Simulation summary

| crystal | space group | system | functional | Bader charge of the Na atom (defect charge -1) [e] |
|---|---|---|---|---|
| rock salt PbSe | Fm-3m | substitutional sodium impurity at the lead site (Na_Pb) | r2SCAN+rVV10 | 0.85 |